DFT results

compound, space group, theory, remark, mixing energy relative to YScCu₂O₂Se₂ and YScCu₂O₂Te₂ in the P4mm structure [meV per atom]
Y₂Sc₂Cu₄O₄TeSe₃, "I4mm, no. 107", DFT-r2SCAN, -, 0.090
Y2Sc2Cu4O4Te3Se, I4mm, DFT-HSE06, doubtful: it includes the strain energy of another functional's geometry, 8.596